We ran HSE06 on ordered In0.4Ga0.6As in R3m and found that its calculated direct gap Eg,dir is 0.591 eV. Experimentally, In0.4Ga0.6As (alloy, F-43m) has a band gap of 0.9 eV (polycrystal, direct, n-type, extrapolated to 0 K, optical absorption).
We ran HSE06@PBE on InGaAl2P4 in Cm and found that its calculated VBM–CBM gap is 2.26 eV.
We ran PBE on Mn3Fe3GaBi in P-6m2 (ε_[0001] = -3%, uniaxial) and found that its N(E) within ~0.2 eV of EF is 0.777 states/eV per atom, its spin polarization ratio near the Fermi energy is 21.06 %, its highest spin magnetic moment among all atomic sites is 1.978 μ_B, its elastic strain energy is 7.953 meV per atom and its axial stress under uniaxial loading (tensile positive) is -6.762 GPa.
When ordered Hf0.5Ti0.5Ge in Amm2 (shear strain of +3% between the [001] and [100] directions) is calculated with PBE, the calculated VBM–CBM gap is 0.00 eV.